RPBE-D3//r2SCAN+rVV10 run on MeCHO adsorbed on bare α-MoO3(010), coverage 0.77 per nm², intact (remark: at best metastable, as a reacted form is lower in r2SCAN+rVV10) finished: adsorption energy, defined as E(adsorbate/surface) − E(surface) − E(free adsorbate) = -0.29 eV
r2SCAN+rVV10 run on SnCl4/NiAl(110), clean surface, coverage 1.08 per nm², intact (remark: this method missed its lab check; partly dissociated, with a bond stretched by over 18%; at best metastable, as a reacted form is lower in r2SCAN+rVV10) finished: adsorption energy, defined as E(adsorbate/surface) − E(surface) − E(free adsorbate) = -3.16 eV